Calculated properties

Compound & Case & Method & Remark & Total electron-impact ionization cross section at 8 eV [Å²] & Total electron-impact ionization cross section at 10 eV [Å²] & Total electron-impact ionization cross section at 12 eV [Å²] & Total electron-impact ionization cross section at 15 eV [Å²] & Total electron-impact ionization cross section at 20 eV [Å²] & Total electron-impact ionization cross section at 30 eV [Å²] \\
\hline
gaseous Al(EtCp)Me & name: (ethylcyclopentadienyl)(methyl)aluminium & binary-encounter-Bethe (BEB) theory on G0W0 levels//ωB97X-D3(BJ) & not checked against measurements & 0.492 & 1.34 & 2.62 & 5.41 & 10.9 & 18.5 \\
gaseous Mo(allyl)2 & name: bis(allyl)molybdenum & binary-encounter-Bethe (BEB) theory on G0W0 levels//ωB97X-D3(BJ) & not checked against measurements; a ground state's spin is unsure & 0.519 & 1.92 & 3.72 & 6.85 & 12.1 & 19.1 \\